{"formula": "Ru(0001) surface with a 1/4 ML p(2×2) oxygen adlayer in hcp hollow sites", "case": "surface Ru atom (bonded to H and 9 Ru, and to C and Mo of the adsorbate; 1.1 Å below the adsorbate-free surface's top heavy atom) beside intact adsorbed Mo(C6H6)2, adsorption density 0.99 nm⁻²", "xc": "r2SCAN ΔSCF on r2SCAN+rVV10 geometries", "remark": "its lab check passed, but had no case like this; partly dissociated, with a bond stretched by over 18%; at best metastable, as a reacted form is lower; a bond of the surface opens", "core-level Ru 3d5/2 binding energy (from the Fermi level, calibrated to one measured line) [eV]": 279.72, "core-level Ru 3d5/2 binding-energy shift (relative to the substrate's own line) [eV]": -0.27, "initial-state part of the Ru 3d5/2 shift (relative to the substrate's own line) [eV]": -0.22, "final-state (screening) part of the Ru 3d5/2 shift (relative to the substrate's own line) [eV]": -0.05}